Calculated properties

Crystal & Functional & Remark & Result \\
\hline
V$_{2}$C(110) (Pbcn) on a Ge(110) (Fd-3m) substrate & r2SCAN+rVV10 with HSE06 band edges & this method failed a lab check: a barrier's change between two metals on one substrate & n-type barrier height 0.679 eV; p-type barrier height -0.00777 eV \\
Rh(110) (Fm-3m) on an InGaSb$_{2}$(100) (P-4m2) [zincblende (110)] substrate & r2SCAN+rVV10 with HSE06 band edges & this method failed a lab check: a barrier's change between two metals on one substrate & n-type barrier height 0.0768 eV; p-type barrier height 0.0357 eV \\
W3Ba on amorphous Al2O3 & r2SCAN with HSE06 band edges & a learned potential made the glass; doubtful & p-type barrier height 5.12 eV \\
I41/amd Sn(110) on Fmmm Rb2P3(111) & r2SCAN+rVV10 & this method failed a lab check: work of separation & work per unit area to separate the interface into two free surfaces 0.461 J/m² \\